DFT results

InGa3Se4 in Cm, +0.75% uniaxial strain parallel to [100] by PET-OMAD-S+D3(BJ) (machine-learned potential) → average volume per atom 24 Å3/atom
SiGe7 in Pmm2 by GFN1-xTB (tight binding) → average volume per atom 24 Å3/atom
Cs4GaVAs4 in I222, (010) biaxial strain, ε = -1.2% by PET-OMat-S (machine-learned potential) → average volume per atom 37 Å3/atom
VAu4 in I4/m, (110) biaxial strain, ε = -1.2% by DFT (PBE) → average volume per atom 17 Å3/atom
SnGeO2 in P4mm by r2SCAN+rVV10 → average volume per atom 15 Å3/atom
Sc2CO in P-6m2 by DFT (PBEsol) → average volume per atom 14 Å3/atom
Ti2WN3 in P-3m1 by MACE-MPA-0 (machine-learned potential) → average volume per atom 10 Å3/atom
Be2Zn3S4Se in R3m by DFT (PBE) → average volume per atom 19 Å3/atom
MoZrS4 in Cmmm by DFT (r2SCAN) → average volume per atom 21 Å3/atom
TaMoS3Se in P-3m1 by PBE+D3(BJ) → average volume per atom 19 Å3/atom
Ti3PtSi4 in Pm by DFT (PBE) → average volume per atom 15 Å3/atom
AgGaOSe in R3m by DFT-LDA → average volume per atom 15 Å3/atom